DFT results

Compound & Symmetry & Functional & Result \\
\hline
C4O4Pb & C2/m, #12 & r2SCAN+rVV10 & frequency of the lowest Γ-point optical mode -103 cm^-1; highest optical phonon frequency for q → 0 including the nonanalytic term 1796 cm^-1 \\
LaTe2Tl & R-3m, #166 & r2SCAN+rVV10 & frequency of the lowest Γ-point optical mode 45 cm^-1; highest phonon frequency 158 cm^-1 \\
K2NaAlF6 & Fm-3m & r2SCAN+rVV10 & frequency of the lowest Γ-point optical mode 68 cm^-1; highest optical phonon frequency for q → 0 including the nonanalytic term 675 cm^-1 \\
Rb2PtS2 & Immm & r2SCAN+rVV10 & frequency of the lowest Γ-point optical mode 64 cm^-1; highest optical phonon frequency for q → 0 including the nonanalytic term 353 cm^-1 \\